FeNiSe4 (C2/m) by rMS-RPBEl (remark: doubtful: it includes the strain energy of another functional's geometry) -> formation energy -0.17 eV atom⁻¹
TaNb2 (Cmmm), neutral tantalum on the niobium site (next to 4 Nb and 4 Ta), cell size N_atoms = 24 by hybrid DFT (HSE06) -> DOS near E_F (about ±0.4 eV) 1.141 states/eV per atom
Ag3BiO4 (P-43n) by DFT-PBEsol -> DOS near E_F (about ±0.4 eV) 0.416 states/eV per atom, Hill shear modulus 7.12 GPa, VRH-averaged elastic modulus E 20.94 GPa, highest phonon frequency at q = 0 for the cell used in the calculation 424.7 cm^-1, VRH Poisson's ratio 0.471, longitudinal sound velocity v_l (polycrystalline) 3.868 km/s
Cu3TaS3Te (R3m), manganese dopant on a copper site, 1 of 12 replaced by DFT (r2SCAN) -> unit-cell parameter a 8.101 angstrom, cell length c 9.400 angstrom, average distance from the dopant site to its 6 nearest neighbors 2.610 angstrom, volume change per atom 0.770 %
HfZr3N4(110) surface (P4/mmm), 6.8 Å slab by DFT (r2SCAN) -> surface energy γ 1.56 J m⁻²
Ca6Sn2NF (Fm-3m) by DFT (LDA) -> absorption edge at α = 10 μm⁻¹ 0.887 eV, reflectance at 589 nm 41.60 %, RI at 589 nm 3.405, k (589 nm) 1.979, RI at 193 nm 0.874, k (193 nm) 1.327
Mg4SeO3 (Pm-3m) by vdW-DF2 -> bulk modulus B 100 GPa
CaAgSb (Pnma) by r2SCAN+D3(BJ)-ATM -> formation energy -0.81 eV atom⁻¹
Co3N (P6322), aluminum dopant on a cobalt site, 1 of 18 replaced by DFT-PBEsol -> DOS near E_F (about ±0.4 eV) 1.163 states/eV per atom, spin polarization ratio near the Fermi energy -39.18 %, total spin magnetic moment of the cell 12.18 Bohr magnetons, maximum spin magnetic moment on a single atom 0.926 Bohr magnetons
WMoGeSi3 (P4/mmm), tantalum dopant on a tungsten site (next to 2 Ge and 8 Si), 1 of 8 replaced by r2SCAN+rVV10 -> DOS near E_F (about ±0.4 eV) 0.160 states/eV per atom
ZrCo4Au (F-43m), iridium dopant on a cobalt site, 1 of 16 replaced by DFT (r2SCAN) (remark: doubtful) -> total spin magnetic moment of the cell 23.06 Bohr magnetons
Rb2MgZn2Se4(010) surface (C2/m), 4.0 Å slab by DFT (r2SCAN) -> computed direct band gap 2.624 eV